Task: estimate the HISS result for niobium substituting for titanium (site 1 of 3) in Ti$_{5}$Sn$_{2}$ (C2/m, no. 12) (1/20 substitution).
Answer: density of states N(E) averaged over approximately E$_{F}$ ± 0.4 eV 0.595 states/eV per atom

Task: estimate the DFT-PBEsol result for MgNb$_{2}$Ir$_{3}$ (P4/mmm, no. 123).
Answer: density of states N(E) averaged over approximately E$_{F}$ ± 0.4 eV 0.739 states/eV per atom

Task: estimate the DFT-HSE06 result for cadmium substituting for indium (site 2 of 4) in In$_{4}$GaAlSb$_{6}$ (C2, no. 5) (1/12 substitution).
Answer: density of states N(E) averaged over approximately E$_{F}$ ± 0.4 eV 0.334 states/eV per atom

Task: estimate the SOGGA result for a neutral missing titanium atom (site 6 of 7) in Ti$_{7}$VC$_{2}$N$_{6}$ (P1, no. 1) (supercell of 32 atoms).
Answer: density of states N(E) averaged over approximately E$_{F}$ ± 0.4 eV 0.382 states/eV per atom

Task: estimate the HISS result for Mo$_{3}$Ir (Pm-3n, no. 223).
Answer: density of states N(E) averaged over approximately E$_{F}$ ± 0.4 eV 0.788 states/eV per atom

Task: estimate the DFT (LDA) result for La$_{2}$CuZn$_{4}$Al$_{3}$ (P-4m2, no. 115).
Answer: density of states N(E) averaged over approximately E$_{F}$ ± 0.4 eV 0.481 states/eV per atom

Task: estimate the r2SCAN+SOC result for lead substituting for tantalum in TaPd$_{2}$ (Immm, no. 71) (1/9 substitution).
Answer: density of states N(E) averaged over approximately E$_{F}$ ± 0.4 eV 0.555 states/eV per atom

Task: estimate the DFT-PBEsol result for aluminum substituting for gallium in Sc$_{2}$ZnGa (P4/mmm, no. 123) (1/8 substitution).
Answer: density of states N(E) averaged over approximately E$_{F}$ ± 0.4 eV 0.649 states/eV per atom

Task: estimate the r2SCAN+SOC result for La8Ge5Sb (I-4).
Answer: density of states N(E) averaged over approximately E$_{F}$ ± 0.4 eV 0.605 states/eV per atom

Q: What does DFT-HSE06 give for zinc substituting for aluminum (8-fold site) in BaGa$_{4}$Al$_{3}$ (P4/mmm, no. 123) (with 4.17% zinc)?
A: The density of states N(E) averaged over approximately E$_{F}$ ± 0.4 eV is 0.244 states/eV per atom.

Task: estimate the DFT-PBEsol result for Ru$_{10}$CuRh$_{5}$Pt$_{4}$ (Cm, no. 8) (pair arrangement: intermediate).
Answer: density of states N(E) averaged over approximately E$_{F}$ ± 0.4 eV 1.115 states/eV per atom

Q: What does r2SCAN+SOC give for a neutral missing palladium atom in VPdS$_{2}$ (P-6m2, no. 187) (supercell of 36 atoms)?
A: The density of states N(E) averaged over approximately E$_{F}$ ± 0.4 eV is 0.625 states/eV per atom.

Q: What does DFT-PBEsol give for lead substituting for bismuth in BiNiF$_{6}$ (R-3, no. 148) (1/4 substitution)?
A: The density of states N(E) averaged over approximately E$_{F}$ ± 0.4 eV is 0.319 states/eV per atom, the spin polarization near the Fermi level is 18.74 % and the maximum atom-resolved spin moment is 1.086 μ_B.

Q: What does BLYP give for neutral interstitial phosphorus in Y$_{4}$P$_{3}$Se (I4/mmm, no. 139) (supercell of 32 atoms)?
A: The density of states N(E) averaged over approximately E$_{F}$ ± 0.4 eV is 0.261 states/eV per atom.

Task: estimate the DFT-r2SCAN result for Ba$_{5}$InAl$_{5}$ (P-6m2, no. 187).
Answer: density of states N(E) averaged over approximately E$_{F}$ ± 0.4 eV 0.619 states/eV per atom

Task: estimate the DFT-PBEsol result for neutral antisite titanium on the barium sublattice in Ba$_{2}$TiRuO$_{6}$ (P4/mmm, no. 123) (supercell of 30 atoms) (remark: doubtful: the cells may be in different spin or electronic states, so their differences needn't come from the stated change).
Answer: density of states N(E) averaged over approximately E$_{F}$ ± 0.4 eV 0.305 states/eV per atom, cell spin magnetic moment 1.525 μ_B and maximum atom-resolved spin moment 0.577 μ_B

Q: What does DFT-HSE06 give for Mg$_{3}$Au$_{2}$In (Pmc2$_{1}$, no. 26)?
A: The density of states N(E) averaged over approximately E$_{F}$ ± 0.4 eV is 0.253 states/eV per atom.

Q: What does DFT (LDA) give for Hf$_{3}$Zr$_{3}$MnSn$_{2}$ (P-62m, no. 189)?
A: The density of states N(E) averaged over approximately E$_{F}$ ± 0.4 eV is 1.028 states/eV per atom.

Task: estimate the DFT-PBEsol result for SrMg$_{2}$Ag$_{9}$ (R-3m, no. 166).
Answer: density of states N(E) averaged over approximately E$_{F}$ ± 0.4 eV 0.337 states/eV per atom

Q: What does DFT-PBEsol give for arsenic substituting for tellurium (next to 3 Hf) in a sheet of Hf$_{3}$SnSe$_{6}$Te$_{2}$ (1/6 substitution)?
A: The density of states N(E) averaged over approximately E$_{F}$ ± 0.4 eV is 0.218 states/eV per atom.

Task: estimate the rMS-RPBEl result for sulfur substituting for nitrogen in ordered Ta$_{0.5}$Nb$_{0.5}$N (P-3m1, no. 164) (with 25% sulfur).
Answer: density of states N(E) averaged over approximately E$_{F}$ ± 0.4 eV 0.421 states/eV per atom

Task: estimate the DFT (LDA) result for a neutral Mo vacancy (next to 5 Se and 1 Te) in a sheet of ZrMo2Se4Te2 (27-atom cell).
Answer: density of states N(E) averaged over approximately E$_{F}$ ± 0.4 eV 0.566 states/eV per atom

Q: What does rev-vdW-DF2 give for neutral antisite niobium on the titanium sublattice (site 1 of 3) in NbTi$_{3}$O$_{8}$ (Pmm2, no. 25) (supercell of 24 atoms)?
A: The density of states N(E) averaged over approximately E$_{F}$ ± 0.4 eV is 0.541 states/eV per atom.

Task: estimate the DFT-HSE06 result for a neutral Cu vacancy in Sc3HfCu2 (P4/mmm) (24-atom cell).
Answer: density of states N(E) averaged over approximately E$_{F}$ ± 0.4 eV 0.769 states/eV per atom